First-principles data

diniobium nitride (#162), Zn dopant on a Nb site by r²SCAN → Bader charge of Zn 0.22 e, magnetic moment of Zn 0 μB, relaxation volume -0.9 Å³, shortest Zn-N distance 2.28 Å, shortest Zn-Nb distance 2.87 Å
Ta$_4$N$_5$ (#87), interstitial Zn diffusion by r²SCAN → Bader charge of Zn (at the transition state) 1.22 e, magnetic moment of Zn (at the transition state) 0 μB, relaxation volume (at the transition state) 15.4 Å³, shortest Zn-N distance (at the transition state) 1.96 Å